Within DFT-r2SCAN, ordered Mg0.25Zn1.75GeO4 (P2/m) is found to have a volumetric mass density of 5.93 g/cm^3 and a cohesive energy (E_coh) of 4.42 eV/atom. Within r2SCAN+rVV10, La9C56 (C2/m) is found to have an average volume per atom of 11.4 A^3/atom. Within the RPA on parting layers (on PBEsol's orbitals, with r2SCAN+rVV10's spacing and relaxation), 2H-WS2 is found to have a RPA exfoliation energy of 21.3 meV Å⁻². Within DFT-r2SCAN, Ni5As3(31-2) surface (C2/c) (nonmagnetic calculation) (remark: perhaps lowered by a distortion) is found to have a surface energy σ of 0.81 J/m². Within r2SCAN+rVV10, CuNiVO4 (Imma) (remark: the magnetic order is undecided) is found to have a max. atomic moment of 1.61 Bohr magnetons, a magnetization of 0.00 T and an energy gain of the FM state over the most stable alternative spin configuration of -1 meV per magnetic atom. Within r2SCANh, Ba2AuI3 (P2_1/m) is found to have a calculated smallest direct band-gap energy E_g,dir of 2.30 eV, a calculated band gap including spin-orbit coupling of 2.27 eV and a volumetric mass density of 5.93 g/cm^3. CuSi2O5 (Pbam) was studied in r2SCAN+U+rVV10, where its average volume per atom equals 11.6 A^3/atom. TlCuZn10S12 (P3) was studied in r2SCANh, where its volumetric mass density equals 4.52 g/cm^3.